[GGA-PBEsol] CaLa2ThN4(100) surface [I4/mmm, tetragonal], 7.7 Å thick film: ionization energy = 2.8 eV
[LDA] CrB-type vanadium monoboride(100) surface, 7.5 Å thick film: calculated band gap = 0.0 eV; vs measured: bulk VB (Cmcm): band gap = 0 eV (metallic, no gap)
[r²SCAN+rVV10] Cs2RbCrF6 [Fm-3m, cubic]: magnetic moment = 0.3 μB per atom
[vdW-DF-C09] NiPtBi2(11-20) surface [P-3m1, trigonal], 10.7 Å thick film: density of states within about 0.2 eV of the Fermi level = 0.594 states/eV per atom